Computed values

At the DFT-r2SCAN level, BaGa<sub>4</sub>Al<sub>3</sub> (P4/mmm) shows a states at the Fermi level per eV per atom of its element (Ba 5d) of 0.18, a states at the Fermi level per eV per atom of its element (Ga 4s) of 0.065, a states at the Fermi level per eV per atom of its element (Ga 4p) of 0.21 and a states at the Fermi level per eV per atom of its element (Al 3p) of 0.18.
At the DFT-r2SCAN level, NaBaFeH<sub>6</sub> (F-43m) shows a field gradient Vzz (Na) of 0.093 ×10²¹ V/m², a field gradient's asymmetry (Na) of 0.00, a quadrupole coupling size (Na) of 0.233 MHz, a highest NQR line (Na) of 0.116 MHz, a field gradient Vzz (Ba) of 1.41 ×10²¹ V/m² and a field gradient's asymmetry (Ba) of 0.00.
At the DFT-r2SCAN level, V<sub>2</sub>Cr<sub>6</sub>Mn (C2/m) (remark: metallic, and in good metals electrons carry most of the heat) shows a bulk over shear modulus of 1.15, a longitudinal sound speed of 6.04 km/s, a transverse sound speed of 3.83 km/s, a mean sound speed of 4.21 km/s, a Debye temperature of 533 K and a minimum lattice thermal conductivity of 1.4 W/(m K).
According to r2SCAN+U, phosphophyllite (Zn<sub>2</sub>Fe(PO<sub>4</sub>)<sub>2</sub>·4H<sub>2</sub>O) has a shear modulus of 24.9 GPa, a Young's modulus of 65.1 GPa, a Poisson ratio of 0.31, a density of 3.15 g/cm³, a hydrostatic bulk modulus of 56.4 GPa and a universal anisotropy index of 0.38. In experiments on Zn2Fe(PO4)2·4H2O (P21/c), the density is 3.1 g/cm³ (phosphophyllite).
At the DFT-r2SCAN level, Fe<sub>5</sub>Si (Cmmm) shows a plasma frequency of 4.92 eV, a rms Fermi velocity of 4.18 ×10⁵ m/s, a resistivity times mean free path of 10.1 ×10⁻¹⁶ Ω m², a lowest plasma frequency of 4.45 eV, a highest plasma frequency of 5.34 eV and a resistivity times mean free path along best axis of 9.34 ×10⁻¹⁶ Ω m².
At the r2SCAN+U level, BaZnCoF<sub>6</sub> (C2/c) shows a Curie Weiss temperature of -0.26 K.
According to DFT-r2SCAN, Nd<sub>2</sub>MgSnO<sub>6</sub> (P2<sub>1</sub>/c) has a field gradient Vzz (Mg) of 0.181 ×10²¹ V/m², a field gradient's asymmetry (Mg) of 0.73, a quadrupole coupling size (Mg) of 0.873 MHz, a highest NQR line (Mg) of 0.241 MHz, a field gradient Vzz (Sn) of -2.04 ×10²¹ V/m² and a field gradient's asymmetry (Sn) of 0.69.
According to DFT-r2SCAN, CaTiO<sub>3</sub> (R-3c) has an electron effective mass of 0.86 m_e.